Calculated properties

MS1 gives tetragonal Ca<sub>2</sub>Cu<sub>2</sub>ZnO<sub>2</sub>S<sub>2</sub> (I4/mmm) (+3% (100) biaxial strain) a theoretical band gap E<sub>g</sub> of 0.84 eV.
DFT (PBEsol) gives hexagonal Mg<sub>2</sub>Ag<sub>3</sub>Cd<sub>3</sub> (P-6m2) a N(E) within ~0.2 eV of E<sub>F</sub> of 0.300 states/eV per atom.
DFT (PBEsol) predicts that Sr7In3O2 (Cmmm) (+2% uniaxial strain along [100], other dimensions held) has a theoretical band gap E<sub>g</sub> of 0.00 eV.
DFT (PBEsol) gives monoclinic Ta<sub>2</sub>S<sub>5</sub> (C2/c) a mean atomic volume of 20.5 Å3/atom.
LDA+U predicts that Li8TiSnO8 (Amm2) has a CBM effective mass of 0.76 m₀.
r2SCAN+rVV10 predicts that tetragonal Mo<sub>2</sub>FePt<sub>9</sub> (P4/mmm) has a N(E) within ~0.4 eV of E<sub>F</sub> of 0.928 states/eV per atom, a near-E<sub>F</sub> spin polarization of 6.46 % and a highest spin moment of any atom of 3.610 Bohr magnetons.
r2SCAN meta-GGA predicts that tetragonal W<sub>3</sub>MoO<sub>12</sub> (I4mm) has a mean atomic volume of 14.0 Å3/atom.
r2SCAN meta-GGA gives CaIn2SiO6 (Cc) (-1.2% biaxial strain in the (001) plane) a cell length a of 10.65 Å, a b-axis lattice constant of 9.019 Å, a c lattice constant of 5.614 Å, a mass density of 5.080 g/cm3, an average nearest-neighbour interatomic distance of 1.894 Å and a shortest O–X distance (X in the first shell) of 1.612 Å.
MS0 predicts that triclinic C<sub>28</sub>H<sub>30</sub>O<sub>2</sub>S<sub>2</sub> (P-1) (external pressure of 4 GPa) has a theoretical minimum direct energy gap of 0.728 eV.
r2SCAN meta-GGA gives hexagonal La<sub>2</sub>Cu<sub>2</sub>PbSn (P-6m2) (-1.6% (0001) biaxial strain) an ε<sub>zz</sub> (z normal to the (0001) plane) of 1.742 %.
r2SCANh predicts that cubic Ag<sub>15</sub>P<sub>4</sub>S<sub>16</sub>Cl<sub>3</sub> (I-43d) (ε<sub>biax</sub> = +3% in the (110) plane, all other strains zero) has a theoretical minimum direct energy gap of 2.346 eV.
HSEsol predicts that Pt2FeNi (Imm2) has a theoretical band gap E<sub>g</sub> of 0.00 eV.
DFT (PBEsol) predicts that orthorhombic TiBi<sub>2</sub> (Pnma) (constrained to the HfBi<sub>2</sub> lattice) has a theoretical band gap E<sub>g</sub> of 0.00 eV.
DFT (PBEsol) predicts that hexagonal Hf<sub>3</sub>Pd<sub>2</sub>Sn<sub>3</sub> (P-62m) has a ΔH<sub>f</sub> of -0.57 eV per atom.
HSE06 hybrid DFT gives orthorhombic Ba<sub>4</sub>TiRuO<sub>8</sub> (Cmmm) (-0.5% [010] uniaxial strain) a cell length a of 5.701 Å, a b-axis lattice constant of 13.12 Å, a c lattice constant of 5.698 Å, a mass density of 6.440 g/cm3, an average nearest-neighbour interatomic distance of 2.187 Å and a shortest Ba–X distance (X in the first shell) of 2.724 Å.
r2SCAN meta-GGA predicts that tetragonal SbTeO (I4/mmm) has a mass density of 6.621 g/cm3, an average nearest-neighbour interatomic distance of 2.455 Å, a cell length a of 3.970 Å, a c lattice constant of 16.89 Å and an average distance from the Te site to the atoms in its nearest-neighbour shell of 2.739 Å.